{"formula": "Au8Cu (001) surface", "sg": "I4/mmm, #139", "case": "film thickness 5.9 Å", "xc": "HSE06 hybrid DFT", "remark": "doubtful", "D(E) averaged from about 0.2 eV below to about 0.2 eV above EF [states/eV per atom]": 0.280}
{"formula": "Zr3RhNiAuZn3", "sg": "P3", "case": "neutral Au-on-Zr antisite, 27-atom cell", "xc": "HISS", "D(E) averaged from about 0.4 eV below to about 0.4 eV above EF [states/eV per atom]": 0.478}
{"formula": "Bi2InS4I (010) surface", "sg": "C2/m, #12", "case": "film thickness 5.9 Å", "xc": "HISS+SOC", "calculated minimum direct band gap [eV]": 1.606}
{"formula": "ScGe2 (scandium digermanide)", "sg": "Cmcm, #63", "case": "(100) surface plane, film thickness 7.7 Å", "xc": "r2SCAN meta-GGA", "D(E) averaged from about 0.2 eV below to about 0.2 eV above EF [states/eV per atom]": 0.523}
{"formula": "corundum-type diindium trioxide", "case": "substitutional Li on the In site (LiIn), 6.25% Li-doped", "experimental value": "undoped In2O3 (corundum (α), R-3c): optical gap = 3.7 eV", "xc": "HSE06 hybrid DFT", "calculated maximum gap around the Fermi energy [eV]": 1.446, "calculated HOMO-LUMO energy gap ΔEHL [eV]": 0.680, "total magnetic moment per cell [Bohr magnetons]": 2, "maximum local spin moment [Bohr magnetons]": 0.574}
{"formula": "Si4C3Ge", "sg": "Pmn21", "case": "neutral Ge vacancy, 32-atom cell, from the pure elements", "xc": "OFR2", "remark": "doubtful: it includes the strain energy of another functional's geometry", "ΔEf [eV]": 0.39}
{"formula": "MgNb2S4", "sg": "Pnnm, #58", "case": "neutral Nb-on-Mg antisite (NbMg), supercell of 28 atoms", "xc": "HSE06 hybrid DFT", "remark": "doubtful: a missing or small moment may come from starting with too little spin, or none", "calculated maximum gap around the Fermi energy [eV]": 0.536, "calculated HOMO-LUMO energy gap ΔEHL [eV]": 0.536, "total magnetic moment per cell [Bohr magnetons]": 1, "maximum local spin moment [Bohr magnetons]": 0.660}
{"formula": "Zr5CuSb3", "sg": "P63/mcm, #193", "xc": "HSE06 hybrid DFT", "D(E) averaged from about 0.4 eV below to about 0.4 eV above EF [states/eV per atom]": 0.457}
{"formula": "Co2Cu2Al", "sg": "I4/mmm", "case": "(101) surface, 8.2 Å film", "xc": "HISS", "remark": "doubtful: the cells may be in different spin or electronic states, so their differences needn't come from the stated change", "magnetic moment [μB per atom]": 0.74}
{"formula": "BaSnPbTe3", "sg": "C2/m", "xc": "DFT (PBEsol)", "formation enthalpy [eV atom⁻¹]": -0.78}
{"formula": "YInSe2", "sg": "R3m, #160", "xc": "HSE06 hybrid DFT", "calculated maximum gap around the Fermi energy [eV]": 1.148, "calculated HOMO-LUMO energy gap ΔEHL [eV]": 1.148}
{"formula": "Ba2H3Br", "sg": "P-3m1, #164", "case": "substitutional Se on the Br site (SeBr), 1 out of 9", "xc": "r2SCAN meta-GGA", "remark": "doubtful: the k-mesh, or the interpolation on it, may be too coarse", "total magnetic moment per cell [Bohr magnetons]": 0.500, "maximum local spin moment [Bohr magnetons]": 0.060}
{"formula": "CoGa2Al6 (10-10) surface", "sg": "P-62m, #189", "case": "film thickness 11.8 Å", "xc": "r2SCAN meta-GGA", "mean nearest-neighbour distance [angstrom]": 2.484, "extent of the slab's atomic coordinates along the surface normal [angstrom]": 10.17, "shortest interatomic distance d_min [angstrom]": 2.399}
{"formula": "LiIO3 (lithium iodate)", "sg": "P3, #143", "case": "neutral I vacancy defect (VI), supercell of 30 atoms", "xc": "mBJ", "total magnetic moment per cell [Bohr magnetons]": 1, "maximum local spin moment [Bohr magnetons]": 0.133}
{"formula": "Y3C2", "sg": "R-3m, #166", "xc": "r2SCAN meta-GGA", "formation enthalpy [eV atom⁻¹]": -0.49}
{"formula": "ordered GaP0.6As0.4 (010) surface", "sg": "Cm, #8", "case": "film thickness 7.8 Å", "xc": "r2SCAN+D3(BJ)-ATM", "conduction band minimum below the vacuum level [eV]": 4.02}